Calculations on the reaction Rh(EtCp)(cod)* + H* → Rh(cod)* + EtCpH* on Rh(111) precovered with 10.2 H per nm² (1.57 nm² cell, EtCpH: 1-ethylcyclopentadiene, cod: 1,5-cyclooctadiene) with optB88-vdW//rev-vdW-DF2 (remark: the same calculation in rev-vdW-DF2 missed its lab check on clean surfaces' barriers; the barrier may be too high, as the path starts above the reactants' lowest state; the path may rise further; a lower path may have been missed; only an estimate, as no saddle converged) yield an activation barrier with respect to the separately adsorbed reactants of 1.31 eV.
Calculations on the reaction Ir(cod)(Cp)* + O* → Ir(Cp)* + cyclo[CH(O)CH2CH2CHCHCH2CH2CH]* on Ir(100) (cod: 1,5-cyclooctadiene) with RPBE//rev-vdW-DF2 (remark: the path may rise further; only an estimate, as no saddle converged) yield an activation barrier with respect to the separately adsorbed reactants of 2.40 eV.